Relaxed structures from a DFT study of S on W's site at the ⟨100⟩ edge dislocation in W (Im-3m)

They can include metastable forms and reference structures, such as a clean host or a free molecule. Learned potentials proposed many of the starting structures, and made any amorphous part.

The defect in the dipole's cell (SW587), relaxed in PBEsol with the first 382 atoms held:
588
Lattice="33.445 0 0 0.0809 31.2054 2.2307 0 0 8.9226" pbc="T T T"
W 2.45 0.112 2.232
W 15.821 0.064 2.232
W 5.795 0.27 2.232
W 12.425 0.322 2.232
W 9.115 0.389 2.233
W 24.232 1.835 2.231
W 20.968 1.888 2.232
W 27.504 1.912 2.231
W 30.802 2.045 2.232
W 17.658 2.068 2.232
W 0.664 2.185 2.232
W 3.999 2.333 2.232
W 14.274 2.309 2.232
W 7.396 2.539 2.232
W 10.779 2.627 2.232
W 22.636 4.068 2.231
W 25.859 4.076 2.231
W 19.402 4.161 2.232
W 29.096 4.163 2.231
W 16.137 4.323 2.232
W 32.348 4.284 2.231
W 2.171 4.414 2.232
W 12.809 4.541 2.233
W 5.481 4.56 2.232
W 8.957 4.834 2.232
W 21.084 6.326 2.231
W 24.266 6.288 2.231
W 27.449 6.329 2.231
W 17.896 6.437 2.232
W 30.641 6.422 2.231
W 0.392 6.541 2.232
W 14.69 6.59 2.232
W 3.595 6.667 2.232
W 11.393 6.681 2.233
W 6.807 6.814 2.232
W 22.718 8.534 2.231
W 25.854 8.534 2.232
W 19.59 8.608 2.232
W 28.993 8.598 2.231
W 16.487 8.743 2.232
W 32.126 8.707 2.232
W 1.792 8.837 2.232
W 13.454 8.913 2.232
W 4.85 8.987 2.232
W 7.802 9.185 2.233
W 10.563 9.183 2.232
W 21.205 10.814 2.231
W 24.3 10.77 2.231
W 27.401 10.803 2.231
W 18.135 10.932 2.232
W 30.495 10.9 2.231
W 0.12 11.032 2.232
W 15.109 11.109 2.232
W 3.159 11.185 2.232
W 12.132 11.34 2.232
W 6.156 11.366 2.233
W 9.147 11.52 2.232
W 31.969 13.237 2.232
W 16.683 13.304 2.232
W 1.557 13.392 2.232
W 13.679 13.516 2.232
W 4.576 13.559 2.232
W 7.603 13.698 2.233
W 10.657 13.694 2.232
W 33.437 15.603 2.232
W 15.21 15.702 2.232
W 3.022 15.76 2.233
W 6.063 15.893 2.233
W 9.124 15.944 2.233
W 12.184 15.875 2.233
W 1.46 17.969 2.232
W 4.512 18.101 2.233
W 13.72 18.072 2.232
W 7.584 18.179 2.233
W 10.661 18.172 2.233
W 2.935 20.306 2.233
W 6.028 20.403 2.233
W 9.13 20.437 2.233
W 12.224 20.392 2.233
W 4.436 22.608 2.233
W 7.576 22.673 2.232
W 10.712 22.672 2.233
W 2.789 24.784 2.233
W 5.981 24.877 2.233
W 9.164 24.918 2.233
W 12.345 24.88 2.233
W 1.082 26.922 2.233
W 4.334 27.044 2.233
W 14.027 27.045 2.232
W 7.571 27.131 2.233
W 10.794 27.138 2.233
W 32.765 29.021 2.232
W 15.771 29.138 2.232
W 2.628 29.161 2.232
W 5.926 29.295 2.233
W 12.462 29.318 2.232
W 9.198 29.371 2.233
W 17.608 31.142 2.232
W 30.98 31.095 2.232
W 0.782 0.036 4.463
W 4.119 0.189 4.463
W 14.101 0.205 4.463
W 7.46 0.346 4.463
W 10.766 0.388 4.463
W 22.601 1.844 4.462
W 25.863 1.861 4.462
W 19.317 1.969 4.462
W 29.15 1.976 4.462
W 32.454 2.115 4.462
W 15.971 2.182 4.463
W 2.324 2.257 4.463
W 5.684 2.424 4.463
W 12.457 2.529 4.462
W 9.075 2.605 4.463
W 21.022 4.102 4.462
W 24.245 4.059 4.462
W 27.475 4.113 4.462
W 17.77 4.238 4.462
W 30.719 4.221 4.462
W 0.532 4.348 4.462
W 14.488 4.428 4.463
W 3.808 4.481 4.462
W 7.179 4.674 4.463
W 10.594 4.912 4.462
W 22.674 6.297 4.462
W 25.855 6.3 4.462
W 19.489 6.374 4.462
W 29.042 6.37 4.462
W 16.29 6.512 4.463
W 32.237 6.48 4.462
W 1.988 6.603 4.462
W 5.187 6.731 4.463
W 13.061 6.655 4.463
W 8.479 6.904 4.462
W 24.284 8.525 4.462
W 21.151 8.563 4.462
W 27.423 8.559 4.462
W 30.56 8.65 4.462
W 18.032 8.67 4.462
W 0.24 8.77 4.463
W 14.951 8.826 4.463
W 3.329 8.908 4.463
W 11.968 9.009 4.462
W 6.335 9.067 4.464
W 9.197 9.36 4.463
W 22.75 10.782 4.462
W 25.85 10.777 4.462
W 28.95 10.845 4.462
W 19.666 10.865 4.462
W 16.614 11.014 4.463
W 32.033 10.962 4.462
W 1.644 11.107 4.463
W 13.614 11.212 4.463
W 4.661 11.273 4.463
W 7.637 11.475 4.463
W 10.658 11.481 4.463
W 0.043 13.313 4.463
W 15.179 13.408 4.463
W 3.068 13.475 4.463
W 6.085 13.639 4.463
W 12.176 13.619 4.463
W 9.13 13.722 4.463
W 1.507 15.683 4.463
W 4.54 15.831 4.463
W 13.7 15.797 4.463
W 7.59 15.933 4.464
W 10.656 15.926 4.463
W 2.984 18.04 4.463
W 12.194 18.133 4.463
W 6.046 18.15 4.464
W 9.123 18.187 4.464
W 4.48 20.361 4.463
W 7.579 20.429 4.463
W 10.68 20.424 4.464
W 2.869 22.557 4.463
W 6.007 22.647 4.463
W 12.279 22.643 4.463
W 9.146 22.681 4.463
W 4.387 24.836 4.464
W 7.574 24.906 4.463
W 10.756 24.91 4.463
W 2.711 26.986 4.463
W 5.955 27.093 4.463
W 9.185 27.148 4.463
W 12.408 27.104 4.463
W 0.975 29.091 4.463
W 4.28 29.231 4.463
W 14.113 29.237 4.463
W 7.566 29.345 4.463
W 10.829 29.363 4.463
W 32.647 31.17 4.463
W 2.45 0.112 6.693
W 15.821 0.064 6.694
W 5.795 0.27 6.694
W 12.425 0.322 6.694
W 9.115 0.389 6.694
W 24.232 1.835 6.693
W 20.968 1.888 6.693
W 27.504 1.912 6.693
W 30.802 2.045 6.693
W 17.658 2.068 6.693
W 0.664 2.185 6.693
W 3.999 2.333 6.693
W 14.274 2.309 6.694
W 7.396 2.539 6.694
W 10.779 2.627 6.694
W 22.636 4.068 6.693
W 25.859 4.076 6.693
W 19.402 4.161 6.693
W 29.096 4.163 6.693
W 16.137 4.323 6.693
W 32.348 4.284 6.693
W 2.171 4.414 6.693
W 12.809 4.541 6.694
W 5.481 4.56 6.694
W 8.957 4.834 6.694
W 21.084 6.326 6.693
W 24.266 6.288 6.693
W 27.449 6.329 6.693
W 17.896 6.437 6.693
W 30.641 6.422 6.693
W 0.392 6.541 6.693
W 14.69 6.59 6.693
W 3.595 6.667 6.693
W 11.393 6.681 6.694
W 6.807 6.814 6.693
W 22.718 8.534 6.693
W 25.854 8.534 6.693
W 19.59 8.608 6.693
W 28.993 8.598 6.693
W 16.487 8.743 6.693
W 32.126 8.707 6.693
W 1.792 8.837 6.693
W 13.454 8.913 6.693
W 4.85 8.987 6.694
W 7.802 9.185 6.694
W 10.563 9.183 6.694
W 21.205 10.814 6.693
W 24.3 10.77 6.692
W 27.401 10.803 6.693
W 18.135 10.932 6.693
W 30.495 10.9 6.693
W 0.12 11.032 6.693
W 15.109 11.109 6.693
W 3.159 11.185 6.693
W 12.132 11.34 6.693
W 6.156 11.366 6.694
W 9.147 11.52 6.694
W 31.969 13.237 6.693
W 16.683 13.304 6.693
W 1.557 13.392 6.693
W 13.679 13.516 6.694
W 4.576 13.559 6.694
W 7.603 13.698 6.694
W 10.657 13.694 6.694
W 33.437 15.603 6.694
W 15.21 15.702 6.693
W 3.022 15.76 6.694
W 6.063 15.893 6.694
W 9.124 15.944 6.694
W 12.184 15.875 6.694
W 1.46 17.969 6.694
W 4.512 18.101 6.694
W 13.72 18.072 6.694
W 7.584 18.179 6.694
W 10.661 18.172 6.694
W 2.935 20.306 6.694
W 6.028 20.403 6.694
W 9.13 20.437 6.694
W 12.224 20.392 6.694
W 4.436 22.608 6.694
W 7.576 22.673 6.694
W 10.712 22.672 6.694
W 2.789 24.784 6.694
W 5.981 24.877 6.694
W 9.164 24.918 6.694
W 12.345 24.88 6.694
W 1.082 26.922 6.694
W 4.334 27.044 6.694
W 14.027 27.045 6.694
W 7.571 27.131 6.694
W 10.794 27.138 6.694
W 32.765 29.021 6.693
W 15.771 29.138 6.694
W 2.628 29.161 6.694
W 5.926 29.295 6.694
W 12.462 29.318 6.694
W 9.198 29.371 6.694
W 17.608 31.142 6.693
W 30.98 31.095 6.693
W 0.782 0.036 8.924
W 4.119 0.189 8.924
W 14.101 0.205 8.925
W 7.46 0.346 8.925
W 10.766 0.388 8.925
W 22.601 1.844 8.924
W 25.863 1.861 8.924
W 19.317 1.969 8.924
W 29.15 1.976 8.924
W 32.454 2.115 8.924
W 15.971 2.182 8.924
W 2.324 2.257 8.924
W 5.684 2.424 8.925
W 12.457 2.529 8.924
W 9.075 2.605 8.925
W 21.022 4.102 8.924
W 24.245 4.059 8.924
W 27.475 4.113 8.924
W 17.77 4.238 8.924
W 30.719 4.221 8.924
W 0.532 4.348 8.924
W 14.488 4.428 8.925
W 3.808 4.481 8.924
W 7.179 4.674 8.924
W 10.594 4.912 8.924
W 22.674 6.297 8.924
W 25.855 6.3 8.924
W 19.489 6.374 8.924
W 29.042 6.37 8.923
W 16.29 6.512 8.924
W 32.237 6.48 8.924
W 1.988 6.603 8.924
W 5.187 6.731 8.925
W 13.061 6.655 8.925
W 8.479 6.904 8.924
W 24.284 8.525 8.924
W 21.151 8.563 8.924
W 27.423 8.559 8.924
W 30.56 8.65 8.924
W 18.032 8.67 8.924
W 0.24 8.77 8.924
W 14.951 8.826 8.924
W 3.329 8.908 8.924
W 11.968 9.009 8.924
W 6.335 9.067 8.925
W 9.196 9.36 8.925
W 22.75 10.782 8.924
W 25.85 10.777 8.924
W 28.95 10.845 8.924
W 19.666 10.865 8.924
W 16.614 11.014 8.925
W 32.033 10.962 8.924
W 1.644 11.107 8.925
W 13.614 11.212 8.924
W 4.661 11.273 8.925
W 7.637 11.475 8.925
W 10.658 11.481 8.925
W 0.043 13.313 8.925
W 15.179 13.408 8.924
W 3.068 13.475 8.924
W 6.085 13.639 8.925
W 12.176 13.619 8.925
W 9.13 13.722 8.925
W 1.507 15.683 8.924
W 4.54 15.831 8.924
W 13.7 15.797 8.924
W 7.59 15.933 8.924
W 10.656 15.926 8.924
W 2.984 18.04 8.924
W 12.194 18.133 8.924
W 6.046 18.15 8.924
W 9.123 18.187 8.924
W 4.48 20.361 8.924
W 7.579 20.429 8.924
W 10.68 20.424 8.924
W 2.869 22.557 8.924
W 6.007 22.647 8.924
W 12.279 22.643 8.924
W 9.146 22.681 8.924
W 4.387 24.836 8.924
W 7.574 24.906 8.924
W 10.756 24.91 8.924
W 2.711 26.986 8.924
W 5.955 27.093 8.924
W 9.185 27.148 8.924
W 12.408 27.104 8.924
W 0.975 29.091 8.924
W 4.28 29.231 8.924
W 14.113 29.237 8.924
W 7.566 29.345 8.924
W 10.829 29.363 8.924
W 32.647 31.17 8.924
W 22.767 13.036 2.23
W 25.845 13.027 2.231
W 19.71 13.138 2.231
W 28.917 13.105 2.231
W 21.245 15.339 2.228
W 24.305 15.261 2.229
W 27.368 15.312 2.228
W 30.407 15.449 2.231
W 18.223 15.515 2.231
W 22.769 17.514 2.23
W 25.832 17.498 2.23
W 19.762 17.713 2.229
W 28.85 17.652 2.23
W 31.87 17.817 2.231
W 16.755 17.911 2.231
W 27.269 19.835 2.23
W 21.331 19.897 2.228
W 30.263 20.026 2.231
W 18.344 20.111 2.23
W 33.305 20.177 2.232
W 15.306 20.277 2.232
W 22.949 22.048 2.175
W 25.615 21.969 2.204
W 28.557 22.222 2.228
W 20.029 22.307 2.229
W 31.624 22.371 2.23
W 1.299 22.5 2.232
W 16.965 22.465 2.231
W 13.846 22.598 2.232
W 26.578 24.368 2.224
W 22.05 24.536 2.222
W 29.816 24.539 2.234
W 18.749 24.618 2.234
W 33.029 24.666 2.233
W 15.538 24.766 2.233
W 24.479 26.354 2.231
W 27.921 26.63 2.227
W 20.613 26.673 2.23
W 31.249 26.791 2.231
W 17.293 26.882 2.232
W 22.65 28.572 2.228
W 26.027 28.659 2.228
W 19.152 28.9 2.231
W 29.419 28.867 2.231
W 24.313 30.814 2.231
W 21.004 30.885 2.232
W 27.631 30.932 2.23
W 24.291 19.645 2.284
W 24.305 13.02 4.462
W 21.235 13.076 4.462
W 27.383 13.056 4.462
W 18.192 13.216 4.462
W 30.446 13.166 4.462
W 22.772 15.284 4.462
W 25.839 15.272 4.462
W 19.73 15.417 4.462
W 28.891 15.372 4.462
W 31.923 15.525 4.463
W 16.717 15.609 4.462
W 24.301 17.48 4.462
W 21.254 17.592 4.462
W 27.349 17.557 4.462
W 30.359 17.735 4.463
W 18.26 17.813 4.462
W 33.385 17.896 4.462
W 15.243 17.999 4.462
W 22.768 19.72 4.462
W 25.809 19.711 4.462
W 28.764 19.938 4.462
W 19.84 20.015 4.462
W 31.78 20.103 4.463
W 1.394 20.245 4.463
W 16.831 20.199 4.462
W 13.769 20.343 4.462
W 24.241 21.813 4.462
W 27.064 22.143 4.462
W 21.52 22.218 4.462
W 30.079 22.301 4.463
W 18.511 22.387 4.462
W 33.18 22.438 4.463
W 15.412 22.536 4.463
W 24.926 24.292 4.463
W 28.216 24.471 4.462
W 20.388 24.555 4.462
W 31.427 24.604 4.463
W 1.188 24.727 4.463
W 17.149 24.692 4.462
W 13.944 24.831 4.462
W 22.833 26.292 4.463
W 26.234 26.523 4.463
W 29.605 26.721 4.463
W 18.941 26.779 4.462
W 32.891 26.858 4.463
W 15.661 26.967 4.463
W 24.352 28.596 4.462
W 20.971 28.678 4.463
W 27.738 28.774 4.462
W 31.099 28.948 4.462
W 17.457 29.024 4.462
W 22.663 30.815 4.462
W 25.968 30.857 4.462
W 19.329 31.001 4.462
W 29.307 31.014 4.462
W 24.29 19.645 6.64
W 22.767 13.036 6.694
W 25.845 13.027 6.694
W 19.71 13.138 6.694
W 28.917 13.105 6.693
W 21.245 15.339 6.696
W 24.304 15.261 6.695
W 27.368 15.312 6.696
W 30.407 15.449 6.694
W 18.223 15.515 6.694
W 22.769 17.514 6.694
W 25.832 17.498 6.694
W 19.762 17.714 6.695
W 28.85 17.651 6.694
W 31.87 17.817 6.694
W 16.755 17.911 6.694
W 27.269 19.836 6.694
W 21.331 19.897 6.697
W 30.263 20.026 6.694
W 18.344 20.112 6.694
W 33.305 20.177 6.693
W 15.305 20.278 6.693
W 25.616 21.971 6.719
W 28.558 22.221 6.697
W 20.03 22.308 6.696
W 31.625 22.371 6.695
W 1.299 22.5 6.694
W 16.966 22.465 6.694
W 13.846 22.597 6.693
W 26.579 24.368 6.701
W 22.049 24.535 6.7
W 29.816 24.539 6.692
W 18.749 24.618 6.69
W 33.029 24.666 6.693
W 15.538 24.766 6.693
W 24.479 26.354 6.693
W 27.921 26.63 6.698
W 20.613 26.673 6.694
W 31.249 26.791 6.694
W 17.293 26.882 6.693
W 22.649 28.573 6.697
W 26.026 28.659 6.696
W 19.152 28.899 6.693
W 29.419 28.867 6.694
W 24.313 30.814 6.693
W 21.004 30.885 6.693
W 27.631 30.933 6.694
W 22.949 22.047 6.75
W 24.306 13.021 8.923
W 21.235 13.079 8.923
W 27.383 13.058 8.923
W 18.193 13.218 8.924
W 30.445 13.168 8.924
W 22.774 15.287 8.924
W 25.837 15.275 8.923
W 19.733 15.422 8.924
W 28.888 15.377 8.923
W 31.923 15.525 8.924
W 16.717 15.61 8.924
W 24.299 17.506 8.923
W 21.273 17.62 8.923
W 27.331 17.579 8.923
W 30.355 17.734 8.924
W 18.264 17.813 8.924
W 33.383 17.896 8.924
W 15.244 17.999 8.924
W 22.829 19.807 8.924
W 25.737 19.803 8.923
W 28.746 19.933 8.924
W 19.86 20.025 8.923
W 31.773 20.104 8.924
W 1.392 20.245 8.924
W 16.839 20.201 8.923
W 13.772 20.343 8.924
S 24.25 21.829 8.924
W 27.052 22.146 8.923
W 21.549 22.256 8.924
W 30.068 22.298 8.924
W 18.525 22.387 8.923
W 33.178 22.438 8.924
W 15.414 22.536 8.924
W 24.83 24.156 8.924
W 28.226 24.468 8.923
W 20.37 24.559 8.923
W 31.425 24.602 8.924
W 1.188 24.727 8.924
W 17.145 24.692 8.924
W 13.943 24.831 8.924
W 22.833 26.26 8.924
W 26.178 26.477 8.923
W 29.599 26.72 8.924
W 18.935 26.782 8.923
W 32.89 26.857 8.924
W 15.661 26.966 8.924
W 24.35 28.591 8.923
W 20.97 28.68 8.924
W 27.723 28.761 8.923
W 31.099 28.947 8.924
W 17.456 29.025 8.924
W 22.663 30.816 8.923
W 25.966 30.856 8.923
W 19.328 31.001 8.924
W 29.303 31.011 8.924
